Relaxed structures from a DFT study of V on W's site at the 1/2⟨111⟩ edge dislocation in W (Im-3m)

They can include metastable forms and reference structures, such as a clean host or a free molecule. Learned potentials proposed many of the starting structures, and made any amorphous part.

The defect in the dipole's cell (VW608), relaxed in PBEsol with the first 428 atoms held:
609
Lattice="39.8148 0 0 0.4843 31.2347 -2.5757 0 0 7.7272" pbc="T T T"
W 19.298 15.622 -1.289
W 0.711 15.689 -1.291
W 3.355 15.82 -1.294
W 16.659 15.759 -1.286
W 6.01 15.929 -1.294
W 14.012 15.882 -1.284
W 8.679 15.984 -1.291
W 11.351 15.967 -1.287
W 19.429 20.182 -1.291
W 3.272 20.339 -1.292
W 16.762 20.297 -1.286
W 5.967 20.417 -1.292
W 11.377 20.444 -1.288
W 14.076 20.389 -1.286
W 8.672 20.455 -1.29
W 19.688 24.675 -1.297
W 3.152 24.807 -1.289
W 16.925 24.777 -1.291
W 5.909 24.88 -1.291
W 8.663 24.918 -1.29
W 11.415 24.911 -1.289
W 14.168 24.861 -1.289
W 19.92 29.047 -1.291
W 40.011 29.091 -1.287
W 3.028 29.21 -1.289
W 17.08 29.177 -1.29
W 5.849 29.31 -1.29
W 14.257 29.289 -1.29
W 8.653 29.368 -1.291
W 11.45 29.361 -1.29
W 5.374 9.097 -0.057
W 7.901 9.272 -0.063
W 0.574 0.068 -0.001
W 17.627 0.074 -0.002
W 3.426 0.197 -0.001
W 14.772 0.211 -0.003
W 6.273 0.311 -0.003
W 11.928 0.324 0
W 9.102 0.365 -0.002
W 26.237 4.12 -0.001
W 29.012 4.095 0
W 31.789 4.123 0.001
W 23.455 4.192 0
W 34.573 4.195 0
W 20.657 4.295 0.002
W 37.372 4.295 -0.003
W 0.37 4.408 -0.006
W 17.84 4.415 0.005
W 3.21 4.536 -0.01
W 14.991 4.553 0.006
W 6.105 4.687 -0.01
W 12.079 4.715 -0.001
W 9.093 4.819 0
W 23.569 8.638 -0.002
W 26.292 8.576 -0.002
W 29.019 8.553 -0.001
W 31.748 8.574 0.001
W 34.474 8.634 0.002
W 20.855 8.729 0.001
W 37.193 8.722 -0.002
W 18.154 8.838 0.008
W 39.901 8.827 -0.008
W 2.76 8.949 -0.023
W 15.489 8.968 0.026
W 10.375 9.293 0.041
W 23.664 13.137 -0.005
W 21.007 13.252 -0.003
W 18.364 13.384 -0.001
W 39.701 13.363 0
W 2.523 13.502 -0.004
W 15.731 13.528 0.002
W 5.157 13.643 -0.005
W 7.801 13.742 -0.004
W 13.098 13.666 0.002
W 10.452 13.753 0
W 18.472 17.949 0.001
W 2.43 18.047 -0.005
W 5.097 18.148 -0.005
W 15.82 18.071 0.002
W 7.779 18.21 -0.003
W 10.468 18.217 0
W 13.151 18.166 0.002
W 18.644 22.481 -0.005
W 2.308 22.552 -0.002
W 5.031 22.632 -0.004
W 15.933 22.578 -0.001
W 7.758 22.681 -0.003
W 10.486 22.687 -0.001
W 13.212 22.651 0
W 18.875 26.91 -0.005
W 2.158 26.983 0
W 16.072 27.02 -0.002
W 4.952 27.076 -0.002
W 7.733 27.134 -0.003
W 10.508 27.145 -0.002
W 13.285 27.104 -0.001
W 21.919 31.124 0
W 38.972 31.217 -0.001
W 12.895 9.13 0.063
W 7.845 6.914 1.249
W 25.276 1.925 1.288
W 28.078 1.872 1.288
W 30.875 1.887 1.288
W 22.458 2.027 1.288
W 33.685 1.962 1.288
W 36.509 2.071 1.286
W 19.623 2.152 1.289
W 39.346 2.193 1.285
W 2.385 2.325 1.284
W 16.77 2.29 1.288
W 13.895 2.44 1.286
W 5.261 2.468 1.286
W 8.141 2.579 1.282
W 11.014 2.568 1.288
W 28.098 6.325 1.287
W 30.85 6.332 1.288
W 22.591 6.436 1.289
W 25.346 6.362 1.287
W 33.605 6.383 1.288
W 19.829 6.534 1.292
W 36.365 6.465 1.286
W 17.058 6.646 1.3
W 39.13 6.564 1.281
W 2.091 6.674 1.271
W 4.908 6.789 1.259
W 14.248 6.765 1.31
W 11.331 6.902 1.325
W 25.418 10.831 1.284
W 28.12 10.79 1.286
W 30.826 10.796 1.288
W 33.528 10.847 1.29
W 22.728 10.913 1.284
W 36.219 10.936 1.29
W 20.054 11.022 1.287
W 38.894 11.047 1.287
W 17.401 11.149 1.293
W 1.731 11.175 1.279
W 4.355 11.326 1.27
W 14.775 11.3 1.302
W 6.958 11.479 1.267
W 9.565 11.543 1.288
W 12.173 11.461 1.306
W 20.178 15.576 1.285
W 1.592 15.734 1.284
W 17.539 15.714 1.289
W 14.896 15.844 1.292
W 4.239 15.86 1.281
W 12.24 15.945 1.29
W 6.899 15.955 1.283
W 9.57 15.986 1.287
W 17.653 20.261 1.288
W 4.169 20.369 1.283
W 6.868 20.435 1.285
W 12.278 20.431 1.289
W 14.973 20.361 1.29
W 9.574 20.457 1.287
W 17.845 24.745 1.283
W 4.072 24.835 1.286
W 15.086 24.836 1.286
W 6.828 24.898 1.285
W 9.58 24.921 1.286
W 12.332 24.899 1.287
W 20.871 29.001 1.285
W 1.141 29.131 1.288
W 18.025 29.135 1.285
W 3.97 29.246 1.286
W 6.786 29.336 1.285
W 12.383 29.343 1.285
W 15.196 29.255 1.286
W 9.586 29.374 1.285
W 3.644 8.994 2.544
W 6.228 9.16 2.504
W 8.746 9.3 2.54
W 18.579 0.028 2.575
W 1.525 0.112 2.575
W 4.377 0.238 2.574
W 15.724 0.166 2.573
W 7.218 0.338 2.571
W 12.874 0.291 2.574
W 10.042 0.362 2.574
W 27.163 4.106 2.575
W 29.937 4.099 2.576
W 32.716 4.143 2.576
W 24.384 4.164 2.575
W 35.505 4.226 2.575
W 21.591 4.258 2.577
W 38.308 4.331 2.572
W 1.313 4.449 2.568
W 18.781 4.373 2.579
W 15.946 4.505 2.583
W 4.167 4.583 2.566
W 7.089 4.737 2.574
W 13.058 4.661 2.581
W 10.076 4.81 2.566
W 24.476 8.614 2.573
W 27.2 8.563 2.574
W 29.928 8.555 2.576
W 32.656 8.59 2.577
W 21.758 8.696 2.575
W 35.381 8.661 2.577
W 19.052 8.8 2.581
W 38.098 8.755 2.572
W 0.982 8.865 2.564
W 16.375 8.921 2.593
W 13.754 9.07 2.625
W 11.222 9.255 2.642
W 21.891 13.211 2.572
W 19.244 13.339 2.574
W 37.936 13.276 2.577
W 0.766 13.408 2.574
W 16.608 13.479 2.577
W 3.401 13.55 2.571
W 13.976 13.623 2.578
W 6.037 13.683 2.571
W 11.336 13.732 2.577
W 8.685 13.758 2.573
W 19.353 17.905 2.576
W 16.705 18.033 2.577
W 3.317 18.084 2.57
W 14.043 18.138 2.578
W 5.99 18.174 2.571
W 8.675 18.219 2.573
W 11.364 18.205 2.576
W 19.544 22.444 2.569
W 16.838 22.548 2.574
W 3.215 22.581 2.572
W 14.12 22.63 2.576
W 5.939 22.653 2.572
W 8.667 22.688 2.573
W 11.395 22.68 2.575
W 19.814 26.871 2.57
W 3.09 27.016 2.574
W 17.005 26.986 2.572
W 5.88 27.1 2.573
W 8.658 27.144 2.573
W 11.433 27.137 2.574
W 14.212 27.08 2.574
W 22.871 31.078 2.576
W 37.07 31.13 2.574
W 20.015 31.216 2.575
W 3.022 6.712 3.841
W 5.87 6.835 3.829
W 5.223 11.382 3.842
W 7.826 11.514 3.846
W 26.212 1.9 3.864
W 29.01 1.869 3.864
W 31.81 1.906 3.864
W 23.399 1.989 3.863
W 34.625 1.996 3.863
W 20.57 2.109 3.864
W 37.454 2.111 3.861
W 0.48 2.236 3.86
W 17.724 2.243 3.864
W 3.342 2.372 3.86
W 14.856 2.39 3.862
W 6.223 2.512 3.862
W 11.973 2.532 3.86
W 9.099 2.584 3.859
W 26.263 6.345 3.862
W 29.015 6.322 3.863
W 31.768 6.345 3.864
W 23.51 6.408 3.863
W 34.524 6.407 3.863
W 20.75 6.499 3.866
W 37.286 6.497 3.86
W 0.238 6.599 3.854
W 17.984 6.607 3.872
W 15.193 6.724 3.884
W 8.96 6.919 3.85
W 12.319 6.864 3.899
W 26.318 10.813 3.861
W 29.022 10.786 3.862
W 31.728 10.808 3.864
W 23.624 10.882 3.859
W 34.427 10.874 3.866
W 20.943 10.983 3.861
W 37.113 10.971 3.865
W 18.283 11.105 3.866
W 39.78 11.088 3.86
W 2.609 11.222 3.852
W 15.648 11.246 3.874
W 13.041 11.413 3.883
W 10.437 11.53 3.874
W 21.058 15.53 3.86
W 18.419 15.668 3.863
W 2.473 15.778 3.858
W 15.778 15.802 3.867
W 5.124 15.897 3.857
W 13.127 15.916 3.867
W 7.788 15.974 3.86
W 10.46 15.981 3.864
W 18.542 20.222 3.863
W 2.377 20.306 3.859
W 15.868 20.331 3.865
W 5.068 20.395 3.859
W 7.77 20.447 3.861
W 13.178 20.412 3.865
W 10.476 20.453 3.863
W 18.767 24.71 3.857
W 2.231 24.778 3.863
W 16.005 24.808 3.861
W 4.99 24.859 3.861
W 7.746 24.911 3.861
W 10.498 24.919 3.862
W 13.25 24.882 3.862
W 21.824 28.954 3.861
W 39.063 29.049 3.864
W 18.971 29.092 3.86
W 2.086 29.171 3.863
W 16.137 29.217 3.861
W 4.91 29.28 3.861
W 13.319 29.319 3.861
W 7.72 29.356 3.861
W 10.518 29.371 3.861
W 16.676 0.12 5.149
W 5.325 0.277 5.149
W 13.822 0.253 5.149
W 8.161 0.356 5.148
W 36.438 4.259 5.149
W 39.246 4.369 5.146
W 2.259 4.491 5.142
W 5.133 4.634 5.141
W 11.078 4.768 5.137
W 25.384 8.593 5.149
W 39.001 8.79 5.146
W 1.873 8.905 5.135
W 4.513 9.043 5.108
W 7.064 9.223 5.073
W 22.777 13.173 5.147
W 20.125 13.295 5.148
W 1.645 13.455 5.149
W 4.278 13.598 5.146
W 6.918 13.717 5.147
W 1.544 18.008 5.147
W 4.206 18.118 5.146
W 6.884 18.195 5.147
W 17.742 22.515 5.148
W 4.122 22.608 5.147
W 6.848 22.669 5.148
W 20.755 26.829 5.144
W 17.939 26.949 5.147
W 6.806 27.119 5.148
W 9.583 27.148 5.149
W 15.141 27.052 5.149
W 39.438 0.025 5.15
W 2.475 0.155 5.151
W 10.984 0.347 5.151
W 25.311 4.14 5.151
W 28.088 4.098 5.151
W 30.863 4.108 5.152
W 22.524 4.224 5.152
W 33.644 4.167 5.151
W 19.72 4.334 5.154
W 16.896 4.459 5.158
W 14.028 4.606 5.156
W 8.095 4.783 5.159
W 28.11 8.556 5.15
W 30.838 8.562 5.152
W 33.565 8.611 5.153
W 22.663 8.666 5.15
W 36.287 8.69 5.151
W 19.952 8.763 5.154
W 17.263 8.878 5.163
W 14.616 9.017 5.187
W 12.057 9.2 5.225
W 9.556 9.3 5.156
W 38.819 13.319 5.152
W 17.486 13.431 5.151
W 14.854 13.577 5.154
W 12.218 13.703 5.154
W 9.568 13.762 5.15
W 20.233 17.86 5.15
W 17.589 17.992 5.153
W 14.932 18.106 5.154
W 9.572 18.221 5.15
W 12.259 18.189 5.153
W 15.027 22.606 5.151
W 9.577 22.69 5.15
W 12.304 22.668 5.151
W 1.223 26.947 5.152
W 4.022 27.047 5.15
W 12.358 27.123 5.15
W 23.822 31.034 5.152
W 20.968 31.17 5.151
W 38.021 31.173 5.15
W 27.145 1.883 6.44
W 29.943 1.875 6.44
W 32.746 1.932 6.439
W 24.338 1.955 6.439
W 35.567 2.032 6.438
W 21.515 2.067 6.44
W 18.675 2.197 6.44
W 38.399 2.151 6.436
W 1.431 2.28 6.436
W 15.814 2.339 6.439
W 4.301 2.42 6.437
W 12.933 2.49 6.436
W 7.182 2.55 6.436
W 10.057 2.582 6.439
W 27.181 6.332 6.438
W 29.933 6.325 6.439
W 24.428 6.383 6.439
W 32.686 6.362 6.44
W 35.444 6.435 6.438
W 21.671 6.467 6.441
W 38.208 6.53 6.435
W 1.163 6.636 6.426
W 18.907 6.569 6.446
W 3.961 6.749 6.413
W 6.849 6.882 6.393
W 27.219 10.799 6.437
W 29.924 10.788 6.439
W 32.629 10.825 6.441
W 21.835 10.947 6.436
W 24.52 10.855 6.435
W 35.324 10.903 6.442
W 38.005 11.008 6.439
W 0.849 11.131 6.433
W 19.167 11.063 6.44
W 16.523 11.196 6.447
W 3.483 11.273 6.424
W 6.089 11.435 6.417
W 8.694 11.537 6.429
W 16.128 6.685 6.456
W 13.293 6.811 6.466
W 10.273 6.922 6.451
W 13.906 11.357 6.457
W 11.304 11.501 6.455
W 29.913 19.721 -1.292
W 27.306 19.753 -1.31
W 32.505 19.806 -1.275
W 24.702 19.896 -1.31
W 35.109 19.97 -1.277
W 22.08 20.052 -1.299
W 37.743 20.113 -1.285
W 0.59 20.235 -1.29
W 28.304 24.322 -1.304
W 25.301 24.433 -1.319
W 34.622 24.489 -1.264
W 22.469 24.558 -1.307
W 37.425 24.604 -1.278
W 0.385 24.712 -1.285
W 28.538 28.657 -1.289
W 31.409 28.686 -1.284
W 25.661 28.755 -1.286
W 34.288 28.817 -1.285
W 22.78 28.905 -1.289
W 37.161 28.96 -1.286
W 31.721 24.332 -1.246
W 26.559 22.052 -0.078
W 29.024 13.024 -0.002
W 31.712 13.048 0.001
W 26.337 13.056 -0.004
W 34.39 13.124 0.002
W 37.052 13.235 0.002
W 26.384 17.546 -0.007
W 29.032 17.487 -0.006
W 31.68 17.525 0
W 34.319 17.643 0.003
W 23.747 17.673 -0.006
W 21.113 17.815 -0.002
W 36.951 17.788 0
W 39.591 17.924 -0.003
W 29.062 21.95 -0.025
W 23.993 22.23 -0.038
W 34.076 22.196 0.036
W 36.716 22.337 0.013
W 21.339 22.366 -0.014
W 39.406 22.452 0.003
W 30.491 26.449 -0.005
W 27.51 26.478 0.013
W 24.565 26.639 -0.007
W 33.449 26.598 0.01
W 36.33 26.747 0.008
W 21.699 26.784 -0.009
W 39.161 26.872 0.003
W 27.611 30.896 -0.001
W 30.434 30.884 0.002
W 24.772 30.992 0.001
W 33.267 30.962 0.002
W 36.117 31.085 -0.001
W 31.536 22.006 0.061
W 25.47 15.331 1.281
W 28.136 15.265 1.283
W 30.808 15.271 1.288
W 33.473 15.346 1.291
W 22.82 15.444 1.282
W 36.124 15.464 1.291
W 38.765 15.599 1.287
W 28.167 19.719 1.272
W 30.774 19.726 1.296
W 25.565 19.837 1.265
W 33.375 19.856 1.304
W 22.955 20.002 1.274
W 35.986 20.02 1.297
W 20.316 20.14 1.283
W 38.629 20.155 1.289
W 1.482 20.272 1.284
W 29.601 24.316 1.3
W 26.273 24.383 1.251
W 32.711 24.397 1.32
W 23.403 24.519 1.265
W 35.564 24.528 1.308
W 20.612 24.636 1.277
W 38.353 24.642 1.296
W 1.308 24.745 1.289
W 26.622 28.713 1.29
W 29.494 28.655 1.292
W 32.365 28.721 1.291
W 23.739 28.855 1.287
W 35.247 28.866 1.29
W 38.112 29.005 1.29
W 27.393 21.995 2.502
W 24.858 22.178 2.528
W 27.232 13.039 2.572
W 29.92 13.025 2.575
W 24.554 13.107 2.571
W 32.606 13.069 2.577
W 35.279 13.158 2.578
W 27.264 17.515 2.57
W 29.912 17.485 2.573
W 24.625 17.626 2.57
W 32.559 17.562 2.579
W 35.195 17.692 2.579
W 21.992 17.768 2.573
W 37.829 17.835 2.575
W 0.66 17.967 2.572
W 29.865 21.938 2.617
W 32.362 22.073 2.647
W 34.943 22.247 2.605
W 22.229 22.324 2.557
W 37.607 22.377 2.586
W 0.496 22.487 2.577
W 28.516 26.433 2.587
W 31.489 26.482 2.587
W 25.535 26.584 2.569
W 22.649 26.739 2.567
W 34.417 26.652 2.585
W 37.277 26.791 2.583
W 40.1 26.91 2.578
W 28.553 30.88 2.577
W 31.376 30.9 2.579
W 25.72 30.953 2.576
W 34.216 31.001 2.576
W 26.438 19.793 3.843
W 23.831 19.951 3.848
W 27.264 24.343 3.821
W 24.348 24.479 3.839
W 21.539 24.597 3.849
W 26.358 15.302 3.858
W 29.027 15.258 3.861
W 31.698 15.288 3.865
W 23.702 15.403 3.857
W 34.357 15.383 3.867
W 37.005 15.509 3.865
W 39.646 15.644 3.862
W 29.042 19.705 3.859
W 31.637 19.769 3.883
W 34.236 19.918 3.879
W 21.2 20.097 3.857
W 36.861 20.07 3.87
W 39.515 20.196 3.863
W 30.743 24.27 3.936
W 33.67 24.446 3.892
W 36.495 24.565 3.88
W 39.276 24.677 3.869
W 27.58 28.675 3.863
W 30.451 28.656 3.87
W 24.699 28.805 3.864
W 33.326 28.766 3.866
W 36.205 28.914 3.866
W 28.128 13.028 5.149
W 25.445 13.08 5.147
W 28.147 17.495 5.147
W 25.503 17.584 5.146
W 22.869 17.721 5.146
W 38.71 17.88 5.15
W 28.3 21.969 5.099
W 25.748 22.126 5.086
W 23.125 22.279 5.124
W 20.448 22.405 5.142
W 23.603 26.691 5.143
W 30.817 13.033 5.152
W 33.499 13.094 5.153
W 36.166 13.195 5.154
W 30.797 17.501 5.151
W 33.44 17.598 5.153
W 36.073 17.741 5.153
V 30.705 21.923 5.21
W 33.164 22.148 5.206
W 35.809 22.294 5.172
W 38.502 22.415 5.158
W 1.4 22.52 5.151
W 29.499 26.414 5.154
W 26.512 26.53 5.15
W 32.477 26.543 5.164
W 35.376 26.702 5.161
W 38.221 26.832 5.156
W 26.667 30.92 5.151
W 29.493 30.875 5.152
W 32.321 30.928 5.154
W 35.166 31.041 5.151
W 27.247 15.28 6.434
W 29.917 15.26 6.438
W 32.586 15.313 6.442
W 24.585 15.365 6.433
W 35.241 15.422 6.442
W 21.939 15.487 6.435
W 37.885 15.554 6.44
